Calculated properties

| crystal | symmetry | case | theory | remark | result |
|---|---|---|---|---|---|
| chlorine substituting for oxygen in amorphous InGaZnO₄ | - | original O-site coordination: 1 Ga + 3 In at 1.83, 2.11, 2.18 and 2.27 Å, respectively | HISS | a learned potential made the glass; not checked against measurements; one site in one model; the ion has left its site, so it's more like an interstitial near a neutral vacancy; includes a lasting rearrangement of the glass; a lower form of another sort isn't counted | charge-state transition level (+/-) under the CBM 0.59 eV |
| the aqueous cleavage of the Si-Sb bond of SiH2(OH)-SbH2 (a cluster model of antimony-doped silicon) by HF | - | 3 further explicit waters, etchant at 1 mol/L, associative path | PBE0-D3(BJ)/SMD//B3LYP-D4 | this method missed its lab check | Gibbs free energy of activation ΔG‡ at 25 °C for the greatest climb from the reactants or any previously reached minimum 55.5 kJ/mol; base-10 logarithm of the per-bond Eyring rate in s⁻¹ at 25 °C and an etchant concentration of 1 mol L⁻¹ 3.1 |
| bare ruthenium(0001) | - | tricarbonyl(trimethylenemethane)ruthenium adsorbed on a full inhibitor layer of 1-hexyne (bound by BuCCH → C6H9* + ½ H2; 6.3 per nm²), 1.57 nm² slab cell, gas phase at 10 Pa | transition-state theory on r2SCAN+rVV10 | not checked against measurements; with estimated vibrations | log10 θeq of the intact molecule at 250 °C, neglecting reactions -10.8 |
| monovacancy on the (321) surface of bcc molybdenum | - | ideal bulk termination | r2SCAN meta-GGA | this method missed its lab check on pure metals' adatoms | hopping barrier along [-111] 1.07 eV; total diffusion barrier along [-111] (formation energy plus migration barrier) 1.64 eV |
| pristine (0001) facet of β-phase Si₃N₄ | - | intact adsorbed acetylacetone (enol), coverage 0.67 × 10¹⁴ cm⁻² | r2SCAN on r2SCAN+rVV10 geometries | the surface is metastable, as it has a lower form; at best metastable, as a reacted form is lower | vacuum-level shift upon adsorption (vs. the adsorbate-free surface) -1.03 eV |
| fluorite-type CoSi₂ | Fm-3m, #225 | Ru_Co | r2SCAN meta-GGA | not checked against measurements | Ω_rel 7.2 Å3; slope of the defect formation energy versus biaxial strain in the (001) plane (tensile positive) -70 meV/%; dE_f/dε (uniaxial stress ∥ [100], tensile ε > 0) -22 meV/% |
| CdSe | F-43m, #216 | slip by 1/6[11-2] on (111), glide-set plane neighbouring an intrinsic fault, as for twin growth | r2SCAN meta-GGA | - | Burgers vector magnitude of the slip 2.504 Å |
| wurtzite GaN with La on 8.33% of the cation sites | - | (0001) film at -2% biaxial strain, one quasi-random Ga44La4N48 cell, single domain | GGA-PBEsol | not checked against measurements | stiffness coefficient C11 310 GPa; stiffness coefficient C12 149 GPa; stiffness coefficient C13 111 GPa; stiffness coefficient C33 343 GPa; stiffness coefficient C44 70 GPa |